When Sr3In4Ge4 [Immm] is calculated with r2SCAN, the mean Bader basin volume (Sr) is 20.9 Å³, the mean Bader basin volume (In) is 27.1 Å³ and the mean Bader basin volume (Ge) is 31.1 Å³.
We ran r2SCAN on LaPdAuSn [P-3m1] and found that its mean Bader basin volume (La) is 21.4 Å³, its mean Bader basin volume (Pd) is 21.2 Å³, its mean Bader basin volume (Au) is 25.7 Å³ and its mean Bader basin volume (Sn) is 24.4 Å³.
We ran r2SCAN on PbZrO3 [Pbam] and found that its mean Bader basin volume (Pb) is 20.9 Å³, its mean Bader basin volume (Zr) is 10.1 Å³ and its mean Bader basin volume (O) is 13.6 Å³.
When PaIrS4 [Cccm] is calculated with r2SCAN, the mean Bader basin volume (Pa) is 18.6 Å³, the mean Bader basin volume (Ir) is 16.0 Å³ and the mean Bader basin volume (S) is 24.9 Å³.